Computed values

When the (010) surface of AlB2N3 (Cm) (7.9 Å film) is calculated with PBE, the electron affinity (EA) is 2.73 eV.
We ran r²SCAN+D3(BJ) on Bi replacing Ti in a sheet of ordered Zr0.5Ti0.5PCl (site fraction 1/6) (remark: doubtful) and found that its electron affinity (EA) is 5.59 eV.
We ran WC on the (100) surface of tetragonal LaVO4 (I41/amd) (7.5 Å film) and found that its electron affinity (EA) is 3.81 eV.
We ran PBE on the β-ZnP2(001) surface (3.7-Å-thick slab) and found that its electron affinity (EA) is 4.49 eV.